First-principles data

formula & symmetry & functional & conduction-band effective mass [m_e] \\
\hline
Mg₂Li₂O₃ & #164 & r²SCAN & 0.48 \\